Calculated properties

When an In atom (bonded to 5 O; 3.79 Å from the defect) at interstitial H (charge -1; as H on metal; nearest metals Ga at 1.6 Å, In at 2.1 Å, Ga at 3.0 Å, Ga at 3.1 Å and Ga at 3.4 Å) in a-InGaO (In:Ga = 2:1) is calculated with r²SCAN (remark: such values missed their lab check, which had only other elements; a learned potential made the glass; usually not the lowest form at this charge; the sign means little, as η is near 1), the quadrupole coupling C_Q of ¹¹⁵In is -328 MHz and the field-gradient asymmetry η is 0.91.
We ran r²SCAN on B on Si's site next to N on O's site in α-quartz SiO2 (P3221) (in its lowest form at each charge) (remark: the supercell may bias an open shell's anisotropy; not checked against measurements) and found that its slope of the formation energy with tensile biaxial strain in the (001) plane (charge -1, Fermi level at the valence band top) is 26 meV/%, its slope of the formation energy with tensile strain under uniaxial stress along [100] (charge -1, Fermi level at the valence band top, minimum over orientations) is -6 meV/% and its slope of the formation energy with tensile strain under uniaxial stress along [100] (charge -1, Fermi level at the valence band top, maximum over orientations) is 28 meV/%.
We ran rev-vdW-DF2 on the band of the O-H stretch of weakly hydrogen-bonded OH bonded to two Hf (one mode per cell) at the reacting site before the step O-H* + (O)2HfCl2* → (O)3HfCl* + HCl (earlier: HfCl4 binds at O-H and loses Cl as HCl, then the grafted group loses Cl as HCl to another O-H; one surface proton had also moved) on OH-terminated monoclinic HfO2(001) (7.6 bridging OH nm⁻²) (simulation cell of 1.1 nm²) (remark: such values missed their lab check in r2SCAN+rVV10) and found that its harmonic wavenumber is 3652 cm-1.
When the reaction Ga(C2H5)* + 2 F* → GaF2(C2H5)(g) at the added Ga atom (originally bonded to 6 F) on GaF3(01-12) carrying one additional GaF3 formula unit (cell area 2.01 nm²) is calculated with rev-vdW-DF2//r²SCAN+rVV10 (remark: not checked against measurements), the desorption energy of the etch product is 2.33 eV.
When a Ga atom (bonded to 4 O; 2.60 Å from the defect) at an O vacancy (charge 0; the missing O was bonded to 1 In, 1 Ga and 1 Zn; nearest metals Zn at 2.1 Å, In at 2.3 Å, Ga at 2.5 Å, Ga at 2.6 Å and Zn at 3.2 Å) in amorphous phase of In-Ga-Zn-O with 3:2:1 cation stoichiometry is calculated with r²SCAN (remark: not checked against measurements; a learned potential made the glass; with the core hole its sign may differ), the initial-state Ga 1s binding-energy shift (relative to its element's mean in the defect-free film) is -0.07 eV and the initial-state Ga 1s binding-energy shift (relative to the same atom without the defect) is 0.08 eV.
When an O atom (bonded to 1 In and 3 Zn; 3.42 Å from the defect) at an O vacancy with one H 3.4 Å away (charge -1; as H on metal; the missing O was bonded to 4 Zn; the metals nearest to the vacant site are In at 1.8 Å, Zn at 1.9 Å, Zn at 1.9 Å, Zn at 2.7 Å and Zn at 3.1 Å) in a-InZnO (In:Zn = 1:3) is calculated with r²SCAN (remark: not checked against measurements; a learned potential made the glass; it may ionize in a larger cell; metals trap two of the electrons, and in HSE06 such forms are almost never as stable as charge +1; without the cell's charged background, about 0.2 eV higher per unit of positive charge; with the core hole its sign may differ), the initial-state O 1s binding-energy shift (relative to its element's mean in the defect-free film) is -0.04 eV and the initial-state O 1s binding-energy shift (relative to the same atom without the defect) is 0.02 eV.
We ran r²SCAN-D4//ωB97X-D3(BJ) on the gas-phase dissociative ionization e⁻ + YCp2(SiH3) → YCp(SiH3) + Cp⁺ + 2 e⁻ (remark: not checked against measurements) and found that its thermochemical threshold energy at 0 K is 12.71 eV.
When the reaction SiH3Cl* → SiH3* + Cl* on Si-terminated Mo3Si(110) precovered with 7.4 Br per nm² (1.35 nm² cell) is calculated with optB88-vdW//rev-vdW-DF2 (remark: the same calculation in rev-vdW-DF2 missed its lab check on clean surfaces' barriers; the layer rearranges into a higher form than its reference, and a lower one may exist; an adsorbed state may be short-lived), the reverse activation barrier from the separately adsorbed products is 0.08 eV.
We ran binary-encounter-Bethe (BEB) theory on G0W0 levels//ωB97X-D3(BJ) on gaseous ZrFCl2 (name: dichlorofluorozirconium) (remark: not checked against measurements) and found that its electron-impact ionization rate coefficient (Maxwellian electrons, kT = 2 eV) is 3.5e-16 m³/s, its electron-impact ionization rate coefficient (Maxwellian electrons, kT = 3 eV) is 2.7e-15 m³/s, its electron-impact ionization rate coefficient (Maxwellian electrons, kT = 5 eV) is 1.7e-14 m³/s and its electron-impact ionization rate coefficient (Maxwellian electrons, kT = 10 eV) is 8.7e-14 m³/s.
We ran r²SCAN on Cu_Si at the coincidence-site-lattice interface between Si-terminated NiSi2(111) and N-terminated TiN(111) (lowest-energy site, one solute atom per 0.88 nm², 7:12 surface unit cell match, twist angle 10.9°, TiN strain -2.8% and -2.8%) (remark: an idealized interface, with no sites tried inside the TiN) and found that its shortest Cu-Ni distance from the solute is 2.34 Å, its shortest Cu-Si distance from the solute is 2.36 Å, its shortest Cu-N distance from the solute is 3.09 Å, its Bader charge of the Cu solute is -0.06 e and its Voronoi volume of the Cu solute is 13.5 Å³.
When the etch step (*Ge)(*Si)GeCl2 → the surface without it + GeCl2(g) (GeCl2 leaving; once the site has reacted with 1 HCl) on chlorine-passivated Si0.5Ge0.5(100)-2×1 surface with a single Cl bonded to every dimer atom (at the Ge that starts bonded to Cl at 2.17, Cl at 2.18, Si at 2.41 and Ge at 2.45 Å, whose 2.41 Å bond breaks, whose 2.45 Å bond breaks, 1.22 nm² cell) is calculated with RPBE//r²SCAN+rVV10 (remark: not checked against measurements; includes the strain of a crowded layer; one random arrangement of the alloy), the reaction energy (to the adsorbed products, before desorption) is 0.40 eV.
When Fe_i migration in WC (#187) is calculated with r²SCAN, the Bader charge of Fe (in the lowest state) is -0.13 e, the magnetic moment of Fe (in the lowest state) is 0.84 μB, the relaxation volume (in the lowest state) is 13.6 Å³, the shortest Fe-C distance (in the lowest state) is 1.84 Å and the shortest Fe-W distance (in the lowest state) is 2.32 Å.
We ran r²SCAN on Ru (Fm-3m) (in shear on (111) along [1-10], other stresses relaxed) (remark: past the first instability in r2SCAN) and found that its stiffness of the softest long-wavelength acoustic wave (at 10.5% shear strain) is 123.8 GPa, its stiffness of the softest long-wavelength acoustic wave (at 14% shear strain) is 106.2 GPa and its stiffness of the softest long-wavelength acoustic wave (at 21% shear strain) is 14.5 GPa.
When Zn-site-doped ZnTe (F-43m) with 2.8×10²⁰ Na atoms per cm³ (1.56% of that sublattice) (ordered doping with neutral centers, lattice parameters constrained to undoped r2SCAN+rVV10 values, excluding spin-orbit coupling) is calculated with r²SCAN (remark: the same calculation in HSE06 missed its lab check), the rise of the absorption edge (undoped host with as many holes in rigid bands) is 0.198 eV, the optical effective mass (undoped host with as many holes in rigid bands) is 0.509 m_e and the unscreened plasma energy (undoped host with as many holes in rigid bands) is 0.868 eV.
When wurtzite CdS (P6₃mc) with an Al-for-Cd substitution of 6.25%, 1.2×10²¹ per cm³ (ordered doping with neutral centers, lattice parameters constrained to undoped r2SCAN+rVV10 values, excluding spin-orbit coupling) is calculated with HSE06 on r²SCAN geometries (remark: this method missed its lab check), the calculated change in the band gap (undoped host with as many electrons in jellium) is -0.145 eV, the rise of the absorption edge (undoped host with as many electrons in jellium) is 1.536 eV, the optical effective mass (undoped host with as many electrons in jellium) is 0.469 m_e and the unscreened plasma energy (undoped host with as many electrons in jellium) is 1.92 eV.
When the band of the antisymmetric N-C stretch of CH3 bonded to N (3 modes per cell) at the reacting site after the step Ge-H* + Hf(NMe2)4 → Ge-Hf(NMe2)3* + HNMe2 on Ge(111), with one H on each top Ge atom (1.2 nm² cell) is calculated with r²SCAN+rVV10 (remark: not checked against measurements; the product may have lower forms), the infrared intensity (per cell, field normal to the surface) is 11 km/mol.
We ran RPBE//r²SCAN+rVV10 on the reaction WCl4* → WCl3* + Cl* (further dissociation; following WCl5 → WCl4* + Cl*; the grafted W is bonded to four Ir of the surface) on bare Ir(111) (1.02 nm² cell) (remark: not checked against measurements) and found that its reaction energy is -0.06 eV and its reaction energy (to the product, at the best site found) is -0.05 eV.
When the Ca_Y-Zr_Y complex in cubic Y2O3 (charge 0, on the Y site with 6 O at 2.28 Å and the Y site with 6 O at 2.25 to 2.33 Å, atom: O with 1 Zr at 2.06 Å, 2 Y at 2.28 to 2.37 Å and 1 Ca at 2.46 Å, 2.1 Å from the defect) is calculated with r²SCAN, the Bader charge of O (ground state) is -1.42 e and the change in the Bader charge of O (from the perfect crystal) is 0.05 e.
We ran r²SCAN on the Mg_Ti-V_O complex in tetragonal TiSrO3 (#140) (charge 0, on the O site with 2 Ti at 1.96 Å and 4 Sr at 2.76 Å, atom: Ti with 5 O at 1.78 to 1.94 Å, 2.1 Å from the defect) and found that its Bader charge of Ti (ground state) is 2.19 e and its change in the Bader charge of Ti (from the perfect crystal) is -0.10 e.
We ran PBEsol on r²SCAN geometries on an Au_Si center in NiSi2 (#225) (remark: not checked against measurements) and found that its solution energy (against bulk Au and bulk Si) is 0.11 eV.
When the gas-phase dissociative electron attachment e⁻ + RhCp(NCMe) → RhCp⁻ + MeCN (NCMe: acetonitrile) is calculated with ωB97M-V//ωB97X-D3(BJ) (remark: not checked against measurements), the thermochemical threshold energy at 0 K is 0.81 eV.
When palladium diffusing by the vacancy mechanism in ZrC (#225) (substitutional on the C site, paired with a C vacancy, chemical potentials limited by the elemental phases or spontaneous vacancy formation, competing compounds neglected) is calculated with RPBE on r²SCAN geometries (remark: the same calculation in r2SCAN missed its lab check; diffusion in real samples may be far faster), the activation energy of diffusion with equilibrium vacancies (Zr-rich) is 2.76 eV and the activation energy of diffusion with equilibrium vacancies (C-rich) is 3.64 eV.
We ran r²SCAN ΔSCF on r²SCAN+rVV10 geometries on an O atom (in C6H5CoO; bonded to C, and to Ti of the surface) of the adsorbed product of the step CoCp(CO)2 → Co(C5H5)(CO)* + CO* on bare TiN(100) (coverage 0.86 per nm²) (remark: its lab check passed, but had no case like this; the product may have lower forms) and found that its core-level O 1s binding energy (from the Fermi level, calibrated to one measured line) is 532.22 eV.
We ran HSE06 on Br on O's site in alpha-Al2O3 (R-3c) (with the pure elements as reservoirs) (remark: a lower state may be missing; not checked against measurements) and found that its formation energy with Fermi level at valence band top (charge -1) is 20.02 eV.
We ran r²SCAN on Mn on an Al site at the Al-terminated θ-CuAl2(001)/Ta-terminated WC-type TaN(0001) coincidence interface (solute replacing Al, d = 3.6 Å from the interface plane, solute density 1/1.08 nm⁻², coincidence cell 3:15, twist 15°, ε(TaN) = 0.1%, -3.7%) (remark: not checked against measurements; an idealized interface, with no sites tried inside the TaN) and found that its segregation energy from a substitutional site in bulk CuAl2 (negative if bound) is -0.16 eV.
We ran LAK on r²SCAN geometries on an O atom (neighbours In at 2.15 Å (which has 6 O), In at 2.15 Å (5 O), In at 2.21 Å (6 O), In at 2.38 Å (4 O); 3.65 Å from the defect) at an O vacancy holding one H (charge 0; as H on metal; the missing O was bonded to 2 In and 2 Zn; nearest metals Zn at 1.9 Å, In at 2.3 Å, In at 2.3 Å, Zn at 2.5 Å and Zn at 3.1 Å) in amorphous phase of In-Ga-Zn-O with 3:1:1 cation stoichiometry (remark: a learned potential made the glass; it may ionize in a larger cell; this form is never the stable one in HSE06) and found that its net s spin on the atom (in its PAW sphere) is 0.005 electrons and its net p spin on the atom (in its PAW sphere) is 0.029 electrons.
We ran LAK on r²SCAN geometries on In2O3 (Ia-3) doped with hafnium to 4.8×10²⁰ cm⁻³ (1.56% of the indium sites) (uncharged dopants in a regular array, each next to 6 oxygen atoms, r2SCAN lattice as before doping, point symmetry 2 at the dopant, SOC ignored) (remark: the same calculation in HSE06 missed its lab check; another form is close in energy, and other methods may prefer it) and found that its Fermi level above the valence band edge is 2.755 eV, its rise of the absorption edge is 0.846 eV, its optical effective mass of the electrons is 0.339 m_e and its unscreened plasma energy is 1.39 eV.
When the Y_Zr-H_i complex in ZrHfO4 (#7) (net spin moment: 1 μB for charge +1, 0 μB for charge 0, metastable defect configuration for charge 0) is calculated with r²SCAN (remark: the same atoms are lower as another defect; one charge would lose its carrier to a band), the mass-weighted displacement ΔQ between the charge states (+1/0) is 2.47 amu^½ Å and the largest displacement of an atom between the charge states (+1/0) is 0.15 Å.
We ran LAK on r²SCAN geometries on an O atom (bonded to 3 In; 3.08 Å from the defect) at an O vacancy with one H 3.7 Å away (charge -1; as H on metal; the missing O was bonded to 4 In; the metals nearest to the vacant site are Ga at 1.7 Å, In at 1.7 Å, In at 1.8 Å, In at 3.2 Å and Zn at 3.6 Å) in amorphous phase of In-Ga-Zn-O with 4:1:1 cation stoichiometry (remark: such values missed their lab check; a learned potential made the glass; it may ionize in a larger cell; metals trap two of the electrons, and in HSE06 such forms are almost never as stable as charge +1) and found that its quadrupole coupling C_Q of ¹⁷O is 3.93 MHz.
We ran r²SCAN on a Ga atom (with a share of the trapped electrons; neighbours O at 1.82, 1.85, 1.90 and 1.91 Å; nearest metal Ga at 2.80 Å; 2.4 Å from the defect) at an O vacancy (charge 0; the missing O was bonded to 3 Ga; nearest metals Ga at 1.5 Å, Ga at 1.8 Å, Ga at 2.4 Å, Zn at 3.2 Å and Ga at 3.5 Å) in a-GaZnO (Ga:Zn = 5:1) (remark: not checked against measurements; a learned potential made the glass; with the core hole its sign may differ) and found that its initial-state Ga 1s binding-energy shift (relative to its element's mean in the defect-free film) is 0.15 eV and its initial-state Ga 1s binding-energy shift (relative to the same atom without the defect) is 0.11 eV.
When a 2-atom Co cluster on Si(100)-(2×1), with one Cl on each dimer atom (lowest form found, including any reaction with the surface) is calculated with r²SCAN+rVV10 (remark: this method missed its lab check; an atom lies within the surface; the lowest form lies wholly beneath the top layer; it reacts with the surface, and a lower structure may well be missing; the reference is hcp Co, though this method puts fcc lower), the energy per atom relative to the bulk metal is 1.11 eV.
We ran r²SCAN+rVV10 on a 6-atom Al cluster on bare rutile TiO2(110) (unreacted with the surface) (remark: this method missed its lab check; a much lower form counts as reacted only by a slightly stretched bond; rests on an intact structure that is metastable against reacting with the surface; depends on the slab's thickness; the flat form isn't level) and found that its energy of the heaped or upright form less the flat-lying form is -1.87 eV.